Formula; Space group; Case; Method; Remark; Surface energy per unit area [J m⁻²]
RhTaO4 (1 1 0) surface; I41md; t_film = 9.5 Å; PBEsol; -; 1.48
GeSiO4 (1 1 0) surface; I41md; t_film = 8.6 Å; LDA; doubtful: it includes the strain energy of another functional's geometry; 1.45